DFT results

uncovered (0001) face of ruthenium, surface Ru atom (bonded to H and 9 Ru; level with the adsorbate-free surface's top heavy atom) beside reacted RuCpEt(CO)2 (split into C8H10ORu (on Ru) and CO (on Ru)), surface coverage 0.99 nm⁻² by r2SCAN+rVV10 (remark: other products may be lower) → bond length Ru-H 1.91 Å, shortest bond length Ru-Ru 2.57 Å, longest bond length Ru-Ru 2.73 Å